Calculated properties

CaMgLa2 (space group P4mm, #99), neutral O interstitial (O_i), supercell size: 32 atoms by r2SCAN => density of states within about 0.4 eV of the Fermi level 1.108 states/eV per atom
CaZn4Si3 (space group P4/mmm) by LDA => density of states within about 0.4 eV of the Fermi level 0.200 states/eV per atom
W2TiVO8 (space group P2/m, #10), neutral vacancy on the O sublattice (v_O) (next to 2 V and 1 W), supercell size: 24 atoms by HSE06 (remark: not the ground state) => density of states within about 0.4 eV of the Fermi level 0.067 states/eV per atom, spin polarisation near the Fermi level 53.52 %, net spin moment of the cell 6 μB, largest spin moment on one atom 1.943 μB
Sc5ZrP6 (space group C2/m, #12) by optB86b-vdW (remark: doubtful) => density of states within about 0.4 eV of the Fermi level 0.220 states/eV per atom
FeCo2Ga (space group Fm-3m, #225), substitutional Cu on the Fe site (Cu_Fe), 1 of 8 replaced by r2SCAN => density of states within about 0.4 eV of the Fermi level 0.510 states/eV per atom, spin polarisation near the Fermi level -29.85 %, net spin moment of the cell 39.28 μB, largest spin moment on one atom 2.981 μB
Pd5AuAl6 (space group P2/m), Ag substituting for Pd (site 2 of 3), 1 in 20 by r2SCAN+SOC => density of states within about 0.4 eV of the Fermi level 0.263 states/eV per atom
Ni5SbGe2S8 (space group P1, #1), near pair by HSEsol => density of states within about 0.4 eV of the Fermi level 0.431 states/eV per atom
BaAu6Si8 (space group R-3, #148) by rev-vdW-DF2 => density of states within about 0.4 eV of the Fermi level 0.357 states/eV per atom
Mg2La3Ag (space group C2/m, #12), substitutional Hf on the La site (Hf_La) (next to 4 Ag, 6 La and 4 Mg), 1 of 12 replaced by r2SCAN+SOC => density of states within about 0.4 eV of the Fermi level 0.996 states/eV per atom
HfZr2 (space group P-62m), Ta substituting for Zr (next to 6 Hf and 6 Zr), 3.12% Ta by r2SCAN => density of states within about 0.4 eV of the Fermi level 0.974 states/eV per atom
Pd5Sn (space group Cmme, #67) by r2SCAN => density of states within about 0.4 eV of the Fermi level 0.737 states/eV per atom
LaPtBi (lanthanum platinum bismuthide) (space group P63mc, #186), neutral vacancy on the Pt sublattice (V_Pt), supercell size: 54 atoms by r2SCAN (remark: doubtful) => density of states within about 0.4 eV of the Fermi level 0.317 states/eV per atom
Y2NO (space group R-3m, #166) by HSEsol => density of states within about 0.4 eV of the Fermi level 0.210 states/eV per atom
Ca2Ir3AuGe4 (space group P-4m2, #115) by r2SCAN => density of states within about 0.4 eV of the Fermi level 0.528 states/eV per atom
Ba2PdAu3Zn4 (space group P-4m2, #115), neutral vacancy on the Au sublattice (V_Au) (5-fold site), supercell size: 30 atoms by BEEF-vdW => density of states within about 0.4 eV of the Fermi level 0.446 states/eV per atom
YPt4GaAl2 (space group R-3m, #166) by TM => density of states within about 0.4 eV of the Fermi level 0.262 states/eV per atom
D03 Fe3Ga (space group Fm-3m) by PBEsol (remark: doubtful: the average over energy may be far from the value at the Fermi level itself, and can even change the other way) => density of states within about 0.4 eV of the Fermi level 0.995 states/eV per atom
Au3In4Sn2 (space group P-3m1, #164), substitutional Zn on the Sn site (Zn_Sn), 1 of 8 replaced by PBEsol => density of states within about 0.4 eV of the Fermi level 0.338 states/eV per atom
La6GeAs3S2 (space group P-1, #2) by BEEF-vdW => density of states within about 0.4 eV of the Fermi level 0.324 states/eV per atom
MgMnCu2S4 (space group I-42m), Ag substituting for Cu, 1 in 8 by r2SCAN => density of states within about 0.4 eV of the Fermi level 0.428 states/eV per atom, spin polarisation near the Fermi level 76.14 %, net spin moment of the cell 12 μB, largest spin moment on one atom 3.738 μB
Lu3Pd4 (space group R-3, #148), substitutional Cu on the Pd site (Cu_Pd) (site 2 of 3), 1 of 16 replaced by r2SCAN => density of states within about 0.4 eV of the Fermi level 0.463 states/eV per atom
Ti3Ta3Ge4 (space group C2, #5), neutral vacancy on the Ti sublattice (V_Ti) (site 1 of 2), supercell size: 30 atoms by r2SCAN+SOC => density of states within about 0.4 eV of the Fermi level 0.458 states/eV per atom
Ca2Pt3Cu (space group R-3m), neutral Cu-on-Ca antisite, 24-atom cell by r2SCAN+SOC => density of states within about 0.4 eV of the Fermi level 0.461 states/eV per atom
Hf14ReTe10 (space group I4/m, #87) by r2SCAN => density of states within about 0.4 eV of the Fermi level 0.402 states/eV per atom
Ca3Au4Zn7 (space group P-1, #2), neutral vacancy on the Au sublattice (V_Au) (5-fold site), supercell size: 28 atoms by HSE06 => density of states within about 0.4 eV of the Fermi level 0.351 states/eV per atom
NbRu2Fe (space group P4/mmm), neutral Ru vacancy, 32-atom cell by PBEsol => density of states within about 0.4 eV of the Fermi level 0.855 states/eV per atom, spin polarisation near the Fermi level -29.67 %, net spin moment of the cell 31.69 μB, largest spin moment on one atom 3.115 μB
YbBi2O4Cl (space group P4/mmm, #123), neutral vacancy on the Yb sublattice (V_Yb), supercell size: 32 atoms by PBEsol => density of states within about 0.4 eV of the Fermi level 0.657 states/eV per atom
MgRhPdGa (space group F-43m, #216), neutral vacancy on the Pd sublattice (V_Pd), supercell size: 32 atoms by HSE06 => density of states within about 0.4 eV of the Fermi level 0.287 states/eV per atom
SrScAg2 (space group P4/mmm, #123), substitutional Au on the Ag site (Au_Ag), 1 of 16 replaced by PBEsol => density of states within about 0.4 eV of the Fermi level 0.778 states/eV per atom
ScSi2 (space group C2/c) by PBEsol => density of states within about 0.4 eV of the Fermi level 0.395 states/eV per atom
Ta2NbO6 (space group P42/mnm, #136), substitutional Fe on the Nb site (Fe_Nb), 1 of 4 replaced by PBEsol => density of states within about 0.4 eV of the Fermi level 0.286 states/eV per atom, spin polarisation near the Fermi level -18.77 %, net spin moment of the cell 3.066 μB, largest spin moment on one atom 3.112 μB
Ni3Cu (space group C2/m), Pd substituting for Ni (next to 4 Cu and 8 Ni), 1 in 27 by r2SCAN => density of states within about 0.4 eV of the Fermi level 0.974 states/eV per atom, spin polarisation near the Fermi level -68.18 %, net spin moment of the cell 16.74 μB, largest spin moment on one atom 0.680 μB